Calculations on an Ag vacancy (V_Ag) in kesterite-type Ag2ZnGeSe4 (site 2c at 0 0.5 0.25) with HSE06 yield an E(0/-) - E_VBM of 0.04 eV and an E_CBM - E(0/-) of 1.21 eV. With r²SCAN with HSE06 band edges, we obtain for a substitutional Ce impurity at the Zr site (Ce_Zr) in Mg4ZrN4 (space group P-1, #2) an E(+/0) - E_VBM of 0.76 eV and an E_CBM - E(+/0) of 1.65 eV.